Computed values

Compound  System  Functional  Remark  Result
gaseous CH2SiMe3  name: trimethylsilylmethyl radical  r2SCAN-D4//ωB97X-D3(BJ)  not checked against measurements  vertical ionisation energy (VIE) 8.67 eV; adiabatic IE with rearrangement upon ionization 6.56 eV; vertical EA 0.37 eV; anion vertical detachment energy 0.96 eV
gaseous Ge(NMe2)2  name: bis(dimethylamido)germanium  B2GP-PLYP-D3(BJ)//ωB97X-D3(BJ)  not checked against measurements; spin-contaminated  vertical ionisation energy (VIE) 7.65 eV
gaseous Ni(CO)2(N2)  name: dicarbonyl(dinitrogen)nickel  r2SCAN-D4//ωB97X-D3(BJ)  not checked against measurements; the double hybrid and the other functionals disagree  vertical ionisation energy (VIE) 8.65 eV; ionization energy (adiabatic) 8.43 eV; vertical EA 0.99 eV; adiabatic electron affinity E_ea 1.27 eV; anion vertical detachment energy 1.24 eV
gaseous Fe(CO)4  name: tetracarbonyliron  PBE0-D3(BJ)//ωB97X-D3(BJ)  not checked against measurements; a ground state's spin is unsure  vertical ionisation energy (VIE) 8.25 eV; adiabatic electron affinity E_ea 2.18 eV
gaseous TeMeBr  name: bromo(methyl)tellurium  r2SCAN-D4//ωB97X-D3(BJ)  not checked against measurements  vertical ionisation energy (VIE) 8.08 eV; ionization energy (adiabatic) 8.06 eV; vertical EA 0.66 eV; adiabatic electron affinity E_ea 1.72 eV; anion vertical detachment energy 2.51 eV
gaseous MgCp(NHMe)  name: (cyclopentadienyl)(methylamido)magnesium  B2GP-PLYP-D3(BJ)//ωB97X-D3(BJ)  not checked against measurements  vertical ionisation energy (VIE) 7.57 eV; ionization energy (adiabatic) 7.31 eV
gaseous SiH2(OH)  name: dihydrido(hydroxo)silicon  CCSD(T)//ωB97X-D3(BJ)  not checked against measurements  vertical ionisation energy (VIE) 8.30 eV; ionization energy (adiabatic) 7.28 eV; vertical EA 0.54 eV; adiabatic electron affinity E_ea 1.17 eV; anion vertical detachment energy 1.88 eV
gaseous NHSiMe3  name: trimethylsilylaminyl radical  CCSD(T)//ωB97X-D3(BJ)  not checked against measurements  vertical ionisation energy (VIE) 9.74 eV; adiabatic IE with rearrangement upon ionization 5.68 eV; vertical EA 1.44 eV; anion vertical detachment energy 2.27 eV
gaseous MoO2F2  name: difluorodioxomolybdenum  CCSD(T)//ωB97X-D3(BJ)  not checked against measurements  vertical ionisation energy (VIE) 12.62 eV; ionization energy (adiabatic) 12.25 eV; vertical EA 0.91 eV; adiabatic electron affinity E_ea 2.02 eV; anion vertical detachment energy 2.67 eV
gaseous MoCl4(NEt2)  name: tetrachloro(diethylamido)molybdenum  PBE0-D3(BJ)//ωB97X-D3(BJ)  not checked against measurements  vertical ionisation energy (VIE) 8.22 eV; vertical EA 2.70 eV; adiabatic electron affinity E_ea 3.43 eV; anion vertical detachment energy 3.65 eV
gaseous Te(SiMe3)F  name: fluoro(trimethylsilyl)tellurium  ωB97M-V//ωB97X-D3(BJ)  not checked against measurements  vertical ionisation energy (VIE) 8.24 eV; ionization energy (adiabatic) 7.96 eV; vertical EA 0.47 eV; adiabatic EA with rearrangement of the anion 1.98 eV; VDE of the anion after isomerisation 3.34 eV
gaseous BaI  name: barium monoiodide  B2GP-PLYP-D3(BJ)//ωB97X-D3(BJ)  not checked against measurements; the neutral has a lower form  vertical ionisation energy (VIE) 4.96 eV; adiabatic electron affinity E_ea 1.05 eV